First-principles data

At the r²SCAN level, an In atom (bonded to 5 O; 3.12 Å from the defect) at interstitial H (charge -1; as a hydroxyl; nearest metals Zn at 2.4 Å, Zn at 2.5 Å, Zn at 2.5 Å, Zn at 2.6 Å and In at 3.0 Å) in amorphous ternary oxide containing indium and zinc in a mole ratio of 2 to 1 (remark: not checked against measurements; a learned potential made the glass; it may ionize in a larger cell; metals trap two of the electrons, and in HSE06 such forms are almost never as stable as charge +1; without the cell's charged background, about 0.2 eV higher per unit of positive charge; with the core hole its sign may differ) shows an In 1s binding energy shift without final-state effects, relative to the In average in the defect-free film of -0.04 eV and an initial-state contribution to the In 1s binding energy shift, referenced to the same atom with no defect present of 0.05 eV.

According to r²SCAN, an In atom (bonded to 4 O and 1 H; to 5 O without the defect; 2.17 Å from the defect) at an O vacancy holding one H (charge +1; as H on metal; the missing O was bonded to 3 In; nearest metals In at 2.1 Å, In at 2.2 Å, In at 2.2 Å, In at 3.0 Å and In at 3.5 Å) in amorphous In-Ga-Zn oxide (In:Ga:Zn = 4:1:1) (remark: not checked against measurements; a learned potential made the glass; without the cell's charged background, about 0.2 eV higher per unit of positive charge; with the core hole its sign may differ) has an In 1s binding energy shift without final-state effects, relative to the In average in the defect-free film of 0.46 eV and an initial-state contribution to the In 1s binding energy shift, referenced to the same atom with no defect present of 0.60 eV.

At the r²SCAN level, an In atom (bonded to 5 O; to 6 O without the defect; 2.45 Å from the defect) at an O vacancy (charge +2; the missing O was bonded to 2 In and 2 Zn; nearest metals Zn at 2.3 Å, Zn at 2.4 Å, In at 2.5 Å, In at 2.6 Å and Zn at 2.9 Å) in amorphous ternary oxide containing indium and zinc in a mole ratio of 1 to 3 (remark: not checked against measurements; a learned potential made the glass; without the cell's charged background, about 0.2 eV higher per unit of positive charge; with the core hole its sign may differ) shows an In 1s binding energy shift without final-state effects, relative to the In average in the defect-free film of 0.27 eV and an initial-state contribution to the In 1s binding energy shift, referenced to the same atom with no defect present of 0.56 eV.

According to r²SCAN, an In atom (bonded to 5 O; 2.27 Å from the defect) at an O vacancy (charge +2; the missing O was bonded to 3 In and 1 Ga; nearest metals In at 2.2 Å, In at 2.3 Å, Ga at 2.4 Å, In at 2.5 Å and In at 3.3 Å) in amorphous In-Ga-Zn oxide (In:Ga:Zn = 2:1:1) (remark: not checked against measurements; a learned potential made the glass; without the cell's charged background, about 0.2 eV higher per unit of positive charge; with the core hole its sign may differ) has an In 1s binding energy shift without final-state effects, relative to the In average in the defect-free film of 0.46 eV and an initial-state contribution to the In 1s binding energy shift, referenced to the same atom with no defect present of 0.42 eV.

At the r²SCAN level, an In atom (bonded to 5 O; 2.85 Å from the defect) at an O vacancy holding one H (charge -1; as H on metal; the missing O was bonded to 4 In; nearest metals In at 1.7 Å, In at 2.4 Å, In at 2.4 Å, In at 2.8 Å and Zn at 3.4 Å) in amorphous ternary oxide containing indium and zinc in a mole ratio of 5 to 1 (remark: not checked against measurements; a learned potential made the glass; metals trap two of the electrons, and in HSE06 such forms are almost never as stable as charge +1; without the cell's charged background, about 0.2 eV higher per unit of positive charge; with the core hole its sign may differ) shows an In 1s binding energy shift without final-state effects, relative to the In average in the defect-free film of 0.24 eV and an initial-state contribution to the In 1s binding energy shift, referenced to the same atom with no defect present of -0.04 eV.

According to r²SCAN, an In atom (bonded to 6 O; to 5 O without the defect; 2.61 Å from the defect) at interstitial H (charge -1; as a hydroxyl; nearest metals Ga at 2.6 Å, In at 2.6 Å, In at 2.6 Å, Ga at 3.1 Å and In at 3.2 Å) in amorphous ternary oxide containing indium and gallium in a mole ratio of 1 to 1 (remark: not checked against measurements; a learned potential made the glass; it may ionize in a larger cell; metals trap two of the electrons, and in HSE06 such forms are almost never as stable as charge +1; includes a lasting rearrangement of the glass; without the cell's charged background, about 0.2 eV higher per unit of positive charge; with the core hole its sign may differ) has an In 1s binding energy shift without final-state effects, relative to the In average in the defect-free film of -0.42 eV and an initial-state contribution to the In 1s binding energy shift, referenced to the same atom with no defect present of -0.01 eV.

At the r²SCAN level, an In atom (bonded to 4 O; to 5 O without the defect; 2.55 Å from the defect) at an O vacancy (charge +2; the missing O was bonded to 4 In; nearest metals In at 2.1 Å, In at 2.2 Å, In at 2.5 Å, In at 2.6 Å and Zn at 3.4 Å) in a-In–Ga–Zn–O with cation ratio In:Ga:Zn = 10:1:1 (remark: not checked against measurements; a learned potential made the glass; without the cell's charged background, about 0.2 eV higher per unit of positive charge; with the core hole its sign may differ) shows an In 1s binding energy shift without final-state effects, relative to the In average in the defect-free film of 0.40 eV and an initial-state contribution to the In 1s binding energy shift, referenced to the same atom with no defect present of 0.32 eV.

At the r²SCAN level, an In atom (bonded to 6 O; 3.51 Å from the defect) at an O vacancy holding one H (charge +1; as H on metal; the missing O was bonded to 1 Ga and 3 Zn; nearest metals Ga at 1.8 Å, Zn at 2.1 Å, Zn at 2.4 Å, Zn at 2.5 Å and In at 3.2 Å) in amorphous In-Ga-Zn oxide (In:Ga:Zn = 3:2:1) (remark: not checked against measurements; a learned potential made the glass; without the cell's charged background, about 0.2 eV higher per unit of positive charge; with the core hole its sign may differ) shows an In 1s binding energy shift without final-state effects, relative to the In average in the defect-free film of -0.01 eV and an initial-state contribution to the In 1s binding energy shift, referenced to the same atom with no defect present of -0.03 eV.

According to r²SCAN, an In atom (with a share of the trapped electrons; neighbours O at 2.16, 2.17 and 2.22 Å; nearest metal In at 3.04 Å; 2.89 Å from the defect) at interstitial H (charge -1; as a hydroxyl; nearest metals Ga at 2.4 Å, Zn at 2.5 Å, In at 2.6 Å, In at 2.8 Å and In at 2.9 Å) in a-In–Ga–Zn–O with cation ratio In:Ga:Zn = 3:1:1 (remark: not checked against measurements; a learned potential made the glass; it may ionize in a larger cell; metals trap two of the electrons, and in HSE06 such forms are almost never as stable as charge +1; includes a lasting rearrangement of the glass; without the cell's charged background, about 0.2 eV higher per unit of positive charge; with the core hole its sign may differ) has an In 1s binding energy shift without final-state effects, relative to the In average in the defect-free film of 0.41 eV and an initial-state contribution to the In 1s binding energy shift, referenced to the same atom with no defect present of 0.33 eV.

At the r²SCAN level, an In atom (bonded to 5 O; 3.23 Å from the defect) at interstitial H (charge -1; as H on metal; nearest metals Zn at 1.6 Å, Zn at 1.8 Å, Ga at 2.5 Å, Zn at 3.1 Å and In at 3.2 Å) in a-In–Ga–Zn–O with cation ratio In:Ga:Zn = 1:3:6 (remark: not checked against measurements; a learned potential made the glass; usually not the lowest form at this charge; without the cell's charged background, about 0.2 eV higher per unit of positive charge; with the core hole its sign may differ) shows an In 1s binding energy shift without final-state effects, relative to the In average in the defect-free film of 0.27 eV and an initial-state contribution to the In 1s binding energy shift, referenced to the same atom with no defect present of -0.01 eV.

According to r²SCAN, an In atom (neighbours O at 2.14, 2.18, 2.18, 2.19 and 2.25 Å; H at 1.95 Å; nearest metal Zn at 3.06 Å; 1.95 Å from the defect) at an O vacancy holding one H (charge +1; as H on metal; the missing O was bonded to 3 In and 1 Zn; nearest metals In at 2.0 Å, In at 2.1 Å, Zn at 2.5 Å, In at 2.6 Å and Zn at 3.2 Å) in amorphous In-Ga-Zn oxide (In:Ga:Zn = 2:1:3) (remark: not checked against measurements; a learned potential made the glass; without the cell's charged background, about 0.2 eV higher per unit of positive charge; with the core hole its sign may differ) has an In 1s binding energy shift without final-state effects, relative to the In average in the defect-free film of 0.29 eV and an initial-state contribution to the In 1s binding energy shift, referenced to the same atom with no defect present of 0.52 eV.

According to r²SCAN, an In atom (bonded to 6 O; 3.89 Å from the defect) at an O vacancy (charge 0; the missing O was bonded to 2 In and 1 Ga; nearest metals Ga at 1.5 Å, In at 1.9 Å, In at 2.4 Å, In at 3.2 Å and Ga at 3.3 Å) in amorphous ternary oxide containing indium and gallium in a mole ratio of 2 to 1 (remark: not checked against measurements; a learned potential made the glass; with the core hole its sign may differ) has an In 1s binding energy shift without final-state effects, relative to the In average in the defect-free film of 0.26 eV and an initial-state contribution to the In 1s binding energy shift, referenced to the same atom with no defect present of -0.13 eV.